First-principles data

Calculations on orthorhombic In3Ta5 in No. 65 with DFT-HSE06 yield a lowest optical phonon frequency at Γ (imaginary shown as negative) of 88.72 cm⁻¹.
With r²SCAN+D3(BJ), we obtain for SiN2 in Pa-3 (+1% uniaxial strain along [110]) a lowest optical phonon frequency at Γ (imaginary shown as negative) of 416.7 cm⁻¹, an average ε∞ of 5.201 and a mean long-wavelength refractive index of 2.281.
With DFT-PBEsol, we obtain for baddeleyite-type TiO2 in P21/c a lowest optical phonon frequency at Γ (imaginary shown as negative) of 137.4 cm⁻¹, an average κL at room temperature of 10.61 W/m·K and a directionally averaged lattice thermal conductivity at room temperature without isotope scattering of 10.67 W/m·K. Experimentally, TiO2 (rutile, P42/mnm) has a thermal conductivity of 8.4 W/(m K) (300 K).
Calculations on r-boron nitride in No. 160 (ε_biax = -1% in the (0001) plane) with GFN1-xTB (tight binding) yield a lowest optical phonon frequency at Γ (imaginary shown as negative) of 622.7 cm⁻¹.